When monoclinic Mg5ZnIn2 in C2/m is calculated with r2SCAN+SOC, the DOS within ~0.4 eV of EF is 0.361 states/eV per atom. We ran PBEsol on a neutral Cr vacancy (6-fold site) in CuCr5Se8 in I-4m2 (28-atom cell, from the pure elements) and found that its formation enthalpy is 2.03 eV. We ran PBEsol on the (11-20) surface of Hf3ZrBi2As2 in P3m1 (3.9 Å film) and found that its DOS within ~0.2 eV of EF is 0.639 states/eV per atom. When the (100) surface of tetragonal WSi in P4/nmm (11.0 Å slab) is calculated with LDA, the DOS within ~0.2 eV of EF is 0.516 states/eV per atom. When the (100) surface of tetragonal Sc2CoAl4Ge2 in I4/mmm (6.0 Å slab) is calculated with r2SCAN, the calculated band gap is 0.00 eV. We ran HISS on the (110) surface of tetragonal MgSc5Ni4 in P4/mmm (4.5 Å slab) and found that its DOS within ~0.2 eV of EF is 0.573 states/eV per atom. We ran r2SCAN+D3(BJ) on a free-standing 2D crystal of orthorhombic WMoSSe3 in Pmc21 (3-layer stack) (remark: doubtful) and found that its ionization potential is 5.56 eV. We ran r2SCAN on hexagonal Zr6FeAs2 in P-62m and found that its single-crystal elastic constant C33 is 187.4 GPa, its single-crystal elastic constant C44 is 80.54 GPa, its Poisson's ratio (Voigt–Reuss–Hill average) is 0.282, its isotropic aggregate VP is 5.520 km/s, its transverse wave speed cT in a polycrystalline solid is 3.040 km/s and its ΘD (elastic) is 375.7 K.